DFT results

According to PBEsol, GaAl2N3 [I-4m2] (-1.5% strain applied along the [001] axis) has an E_strain of 1.247 meV per atom and a σ (uniaxial, tension positive) of -2.377 GPa.
According to r2SCAN+D3(BJ), In2BiSbS2 [Cm] (-3% strain applied along the [010] axis) has an E_strain of 5.233 meV per atom and a σ (uniaxial, tension positive) of -1.927 GPa.
At the rSCAN level, Mg2SSe [P-4m2] (+1% biaxial strain in the (100) plane) shows an E_strain of 1.363 meV per atom and a mean in-plane stress σ∥ (positive = tensile) of 0.927 GPa.
According to MACE-MPA-0 (machine-learned potential), MgYIr2Ga2 [P-3m1] ((0001) in-plane biaxial strain of +1%) has an E_strain of 2.509 meV per atom and a mean in-plane stress σ∥ (positive = tensile) of 2.228 GPa.